DFT results

Crystal & Case & Functional & Remark & Result \\
\hline
non-crystalline In-Zn oxide of metal composition In:Zn = 1:2 & Zn atom (with a share of the trapped electrons; neighbours O at 1.90 and 2.05 Å; nearest metal Zn at 2.39 Å; 1.72 Å from the defect) at an O vacancy (charge 0; the missing O was bonded to 1 In and 3 Zn; nearest metals Zn at 1.7 Å, Zn at 1.8 Å, In at 2.2 Å, Zn at 2.7 Å and In at 3.0 Å) & HSE06 on r2SCAN geometries & such values missed their lab check; a learned potential made the glass; it may ionize in a larger cell; includes a lasting rearrangement of the glass & quadrupole coupling C_Q of ⁶⁷Zn 39.9 MHz; field-gradient asymmetry η 0.84 \\
aluminum substituting for indium near the interface of amorphous Al$_{2}$O$_{3}$ on amorphous In$_{3}$GaZn$_{2}$O$_{8}$ & site in the amorphous In$_{3}$GaZn$_{2}$O$_{8}$ film, 0.7 Å off interface 1, CN = 5 (O) & HSE & one site in one model & net spin moment (charge state 0) 0.00 μB; length of the Al atom's shortest bond, to O (charge state 0) 1.803 Å; intrinsic atomic orbital (IAO) charge of the Al atom (charge state 0) 1.26 e \\
HfSiO$_{4}$ with an amorphous structure & reaction Si-O + H2S → Si-SH + H-O of one molecule with one Si-O bond, attack on Si with 4 O ligands, at one bond of length 1.63 Å selected for a low TS, leaving O attached to 1 Si and 1 Hf at 121° relative to the bond & r2SCAN on r2SCAN+rVV10 geometries & barely checked against measurements; a learned potential made the glass; other bonds change too; probably about 0.2 eV too low, to judge by coupled cluster on molecules; the search is unsure in glasses with a metal; the highest of 2 saddles & transition-state energy (relative to the free gas and the empty glass) 1.37 eV \\
hydroxylated monoclinic HfO2(-111), with 2.3 terminal OH and 2.3 bridging OH per nm² & Cl atom (bonded to Si; accepting an H bond from O) of intact adsorbed SiMeCl3, coverage 0.76 per nm² & r2SCAN ΔSCF on r2SCAN+rVV10 geometries & its lab check passed, but had no case like this; at best metastable, as a reacted form is lower & core-level Cl 2p3/2 binding energy (from the vacuum level of the adsorbate-free surface, calibrated to one measured line) 204.05 eV \\